Calculated properties

At the SevenNet-0 (machine-learned potential) level, trigonal silver gallate (AgGaO₂) (P3m1, no. 156) shows a lowest q = 0 optical phonon frequency ν_opt (minus sign if imaginary) of 32.76 cm-1.